[WC] hexagonal Sc2Ta2Al3 in P6/mmm, no. 191: near-Fermi-level density of states (DOS, window half-width ≈ 0.2 eV) = 0.585 states/eV per atom
[rigid-ion Morse (force field)] fresnoite (Ba2TiSi2O8), biaxially strained by +4.5% in the (001) plane: E_strained − E_unstrained = 37.98 meV atom⁻¹, average in-plane stress (σxx + σyy)/2 (tensile > 0) = 8.634 GPa
[PBEsol] GdCl3 in P63/m: unit cell dimension a = 7.319 Å, c-axis lattice parameter = 4.045 Å, volumetric mass density = 4.665 g/cm3, average distance from each atom to its closest neighbor = 2.790 Å, d_min(Gd–first shell) = 2.790 Å, distance from gadolinium to the furthest atom in its first coordination sphere = 2.897 Å; vs measured: a = 7.363, c = 4.105 Å (Y(OH)3 type, 298 K), density 4.52 g/cm³
[HSE06@PBE] Hf2Zr2S3Se5 in P3m1: computed minimum direct band gap = 1.918 eV
[PBEsol] Hf4Ti3N7 in R-3m, +1.5% uniaxial strain along [0001]: near-Fermi-level density of states (DOS, window half-width ≈ 0.4 eV) = 0.348 states/eV per atom, E_strained − E_unstrained = 2.714 meV atom⁻¹, σ (uniaxial, tension positive) = 5.390 GPa
[LDA] Pb2ZrTiO6 in I4/m, -1.5% biaxial strain in the (001) plane (remark: doubtful): CBM effective mass = 0.80 m₀
[MACE-MPA-0 (machine-learned potential)] tetragonal Sr2PVO6 in P4/mmm, no. 123: compression modulus = 139 GPa
[r²SCAN] tetragonal Sr2FeTaO6 in P4/mmm, no. 123, uniaxial strain ε = +1.5% along [100]: c-axis lattice parameter = 8.064 Å, volumetric mass density = 6.587 g/cm3, average distance from each atom to its closest neighbor = 2.109 Å, d_min(O–first shell) = 1.952 Å, distance from oxygen to the furthest atom in its first coordination sphere = 2.080 Å, mean transverse normal strain = -0.357 %
[LDA] monoclinic hafnium disulfide in P2_1/c, no. 14: volumetric mass density = 7.086 g/cm3, average distance from each atom to its closest neighbor = 2.492 Å, unit cell dimension a = 5.924 Å, unit-cell parameter b = 6.262 Å, c-axis lattice parameter = 6.201 Å, β (conventional cell) = 98.71 degrees; vs measured: HfS2 (hexagonal, P-3m1): density 6.03 g/cm³ (theoretical density)
[optB88-vdW] tetragonal In4NPAs2 in P-42m, no. 111, pressure: 2 GPa (remark: doubtful): near-Fermi-level density of states (DOS, window half-width ≈ 0.2 eV) = 0.065 states/eV per atom
[PBE] tetragonal potassium bifluoride: static dielectric constant ε0 = 7
[r²SCAN] PbSnTi2O6 in P4/mmm: volume per atom = 12 Å3/atom
[PBE] monoclinic RbBSe3 in P2_1/c, no. 14: hole eff. mass (directional harmonic avg.) = 1.284 m₀
[PBE] orthorhombic HfTi2TaO8 in Pmmm, no. 47 (remark: doubtful): near-Fermi-level density of states (DOS, window half-width ≈ 0.4 eV) = 0.313 states/eV per atom, spin polarization near EF = 37.03 %
[PBEsol+D3(BJ)] monoclinic ordered MgIn0.5Al1.5O4 in Cm, no. 8: computed bandgap energy = 2.9 eV
[PBEsol] hexagonal KAs4O6I in P6/mmm, no. 191, biaxially strained by +1.5% in the (0001) plane: computed bandgap energy = 2.1 eV